Simulation summary

Formula & Functional & Remark & Reaction energy from total electronic energies [eV] & Gibbs reaction energy at 200 °C, all gases at 1 bar each [eV] & Gibbs reaction energy at 300 °C, all gases at 1 bar each [eV] & Gibbs reaction energy at 400 °C, all gases at 1 bar each [eV] \\
\hline
deposition of solid W from WCl5 vapor and 5/3 equiv of gaseous (CH3)2NNH2 with 5/3 CH3NCH2, 5/6 N2 and 5 HCl as gas-phase byproducts & r²SCAN+rVV10//rev-vdW-DF2 & this method missed its lab check, putting depositions too far uphill & 1.98 & -1.91 & -2.58 & -3.26 \\